Relaxed structures from a DFT study of the reaction Ru(cymene)(chd)* → Ru(cyclo[CH2CHCHCHCHCH])(cymene)* + H* on Ru(10-15) precovered with 0.6 cymene per nm²

They can include metastable forms and reference structures, such as a clean host or a free molecule. Learned potentials proposed many of the starting structures, and made any amorphous part.

A slab (C10H14Ru100), relaxed in rev-vdW-DF2 with the first 50 atoms held:
124
Lattice="14.2115 0 0 -6.4626 11.9131 0 0 0 25" pbc="T T F"
Ru 7.378 0.919 6
Ru 6.086 3.301 6
Ru 4.793 5.684 6
Ru 3.501 8.067 6
Ru 2.208 10.449 6
Ru 0.273 0.148 6.134
Ru -1.02 2.53 6.134
Ru -2.312 4.913 6.134
Ru -3.605 7.296 6.134
Ru -4.897 9.678 6.134
Ru 4.793 1.058 6.803
Ru 3.501 3.441 6.803
Ru 2.208 5.824 6.803
Ru 0.916 8.206 6.803
Ru -0.377 10.589 6.803
Ru 11.899 0.287 6.937
Ru 10.607 2.67 6.937
Ru 9.314 5.053 6.937
Ru 8.022 7.435 6.937
Ru 6.729 9.818 6.937
Ru 2.208 1.198 7.607
Ru 0.916 3.581 7.607
Ru -0.377 5.963 7.607
Ru -1.669 8.346 7.607
Ru -2.962 10.729 7.607
Ru 9.314 0.427 7.741
Ru 8.022 2.81 7.741
Ru 6.729 5.192 7.741
Ru 5.437 7.575 7.741
Ru 4.144 9.957 7.741
Ru -0.377 1.338 8.411
Ru -1.669 3.72 8.411
Ru -2.962 6.103 8.411
Ru -4.254 8.485 8.411
Ru -5.547 10.868 8.411
Ru 6.729 0.567 8.544
Ru 5.437 2.949 8.544
Ru 4.144 5.332 8.544
Ru 2.852 7.714 8.544
Ru 1.559 10.097 8.544
Ru 11.25 1.477 9.214
Ru 9.957 3.86 9.214
Ru 8.665 6.242 9.214
Ru 7.372 8.625 9.214
Ru 6.08 11.008 9.214
Ru 4.144 0.706 9.348
Ru 2.852 3.089 9.348
Ru 1.559 5.471 9.348
Ru 0.267 7.854 9.348
Ru -1.026 10.237 9.348
Ru 8.692 1.633 10.016
Ru 7.394 4.006 10.026
Ru 6.086 6.387 10.01
Ru 4.794 8.768 10.011
Ru 3.514 11.165 10.02
Ru 1.566 0.853 10.116
Ru 0.271 3.23 10.116
Ru -1.022 5.614 10.115
Ru -2.309 7.994 10.117
Ru -3.6 10.381 10.109
Ru 6.069 1.761 10.784
Ru 4.779 4.147 10.807
Ru 3.493 6.525 10.795
Ru 2.205 8.898 10.812
Ru 0.902 11.277 10.785
Ru 13.173 0.975 10.94
Ru 10.585 5.739 10.949
Ru 9.295 8.124 10.932
Ru 8.001 10.51 10.932
Ru 11.878 3.359 10.958
Ru 3.47 1.886 11.647
Ru 2.188 4.261 11.64
Ru 0.886 6.659 11.643
Ru -1.701 11.41 11.643
Ru 7.996 5.904 11.735
Ru 6.707 8.263 11.745
Ru -0.406 9.04 11.654
Ru 5.434 10.63 11.732
Ru 10.569 1.088 11.852
Ru 9.26 3.501 11.867
Ru 0.887 2.014 12.341
Ru -0.385 4.426 12.331
Ru -1.709 6.799 12.342
Ru -3.007 9.165 12.33
Ru -4.298 11.55 12.329
Ru 7.954 1.234 12.446
Ru 6.654 3.662 12.465
Ru 5.379 6.011 12.478
Ru 4.093 8.386 12.478
Ru 2.811 10.74 12.473
Ru 12.637 2.214 13.104
Ru 11.334 4.61 13.111
Ru 9.991 6.996 13.089
Ru 8.704 9.348 13.087
Ru 7.434 11.712 13.086
Ru 5.43 1.414 13.243
Ru 4.157 3.827 13.235
Ru 2.89 6.194 13.23
Ru 1.594 8.56 13.242
Ru 0.285 10.922 13.241
C 10.146 0.978 14.068
C 8.981 3.168 14.134
C 8.848 1.688 14.311
H 8.073 3.732 14.432
H 3.627 11.817 14.37
C 11.36 1.597 14.675
C 10.192 3.812 14.71
H 6.198 2.201 14.938
C 11.345 2.997 15.039
H 7.828 0.094 15.315
H 11.984 0.935 15.295
H 10.013 4.69 15.35
C 8.079 1.159 15.545
C 6.778 1.892 15.856
H -0.953 2.982 16.072
C 12.276 3.47 16.134
H -1.777 4.557 16.09
H 6.964 2.86 16.352
H 6.117 1.296 16.498
H 9.841 0.529 16.702
C 8.947 1.156 16.817
H 9.272 2.18 17.066
H 11.836 3.228 17.12
H 8.371 0.768 17.671
